Computed values

1. amorphous indium gallium oxide with an atomic In:Ga ratio of 1:5, O atom (of a hydroxyl; neighbours Ga at 1.93 Å (which has 4 O), In at 2.16 Å (6 O); H at 0.979 Å; 0.98 Å from the defect) at interstitial H (charge -1; as a hydroxyl; nearest metals In at 2.5 Å, Ga at 2.6 Å, Ga at 2.6 Å, In at 3.0 Å and Ga at 3.2 Å): HSE06 ΔSCF on r2SCAN geometries (remark: a learned potential made the glass; metals trap two of the electrons, and in HSE06 such forms are almost never as stable as charge +1; without the cell's charged background, about 0.2 eV higher per unit of positive charge) O 1s BE shift vs. mean O BE of the defect-free film 0.89 eV